First-principles data

compound; space group; functional; result
PuY4Se5; Immm, No. 71; r2SCAN meta-GGA; "plasma frequency 3.46 eV; rms Fermi velocity 4.55 ×10⁵ m/s; resistivity times mean free path 20.5 ×10⁻¹⁶ Ω m²; lowest plasma frequency 3.32 eV; highest plasma frequency 3.72 eV; resistivity times mean free path along best axis 17.4 ×10⁻¹⁶ Ω m²"
C6H14F4HfN2O2; C2/c, No. 15; r2SCAN+rVV10; "electrons per atom (filled shells, C 2p) 2.8; band centre from the valence band top (filled shells, C 2p) -4.51 eV; electrons per atom (filled shells, O 2p) 4.7; band centre from the valence band top (filled shells, O 2p) -3.34 eV; electrons per atom (filled shells, F 2p) 5.6; band centre from the valence band top (filled shells, F 2p) -2.72 eV"